CH$_{2}$C(C)C(CHC)CHCHCC* dissociation into CCHCCHCHCC* and CH$_{2}$CC* on Ru(10$\bar{1}$1) was studied in r2SCAN+rVV10//rev-vdW-DF2 (remark: not checked against measurements), where its ΔE$_{r}$ (each adsorbed species calculated separately) equals -0.63 eV.
Within r2SCAN+rVV10//rev-vdW-DF2, the decomposition of the MoN adsorbate to Mo and N adatoms on molybdenum (110) (remark: this method puts whole depositions too far uphill) is found to have a ΔE$_{r}$ (each adsorbed species calculated separately) of 0.01 eV.
Ir(hfac)(CO)$_{2}$* → Ir(CO)$_{2}$* + hfac* on the Ir(111) surface (hfac: hexafluoroacetylacetonate) was studied in optB88-vdW//rev-vdW-DF2 (remark: this method puts whole depositions too far uphill), where its ΔE$_{r}$ (each adsorbed species calculated separately) equals 0.18 eV.
The reaction Mo(cht)(CO)3 → Mo(cht)(CO)2* + CO (Mo(cht)(CO)3 = tricarbonyl(cycloheptatriene)molybdenum) at a full inhibitor layer of bis(dimethylamino)dimethylsilane (bound by SiMe2(NMe2)2 + H* → SiC4H12N* + C2H7N; 2.1 per nm²), less one molecule per cell, on amorphous SiO$_{2}$ with 4.1×10¹⁴ OH/cm² (surface cell area 1.45 nm²) was studied in HSE06-D3(BJ)//r2SCAN+rVV10 (remark: not checked against measurements; one patch of a glass that a learned potential made; the reference layer relaxed to a lower form; the slab has a lower form), where its ΔE$_{r}$ for forming the adsorbed products from the non-interacting reactants equals 0.75 eV.